Simulation summary

With r2SCAN+U+rVV10, we obtain for CuZn9O10 [P1] a density of 5.79 g/cm³ and an energy above competing phases of 35 meV/atom.

With PBEsol against the same mixture relaxed again, we obtain for Cr₂CoGa [P3̄m1] (compare: mixture) an energy in PBEsol above the mixture of its competing phases of 78 meV per atom.

With r²SCAN, we obtain for BaMgO₂(011̄1) [P3₁21] a surface energy of 1.08 J/m².

Calculations on LuAlO₂F₂ [C2/c] with DD-r2SCANH with spin-orbit coupling yield a computed band gap of 8.99 eV.